First-principles data

Crystal; Case; Theory; Remark; d(W-N) of the new bond, product [angstrom]
β-Si3N4(0001) surface with 6.0 NH2/nm² and 6.0 NH/nm²; reaction N-H* + WF6 → N-WF5* + HF (first ligand exchange), A = 1.50 nm² per surface cell; r²SCAN+rVV10; other bonds change too; 1.79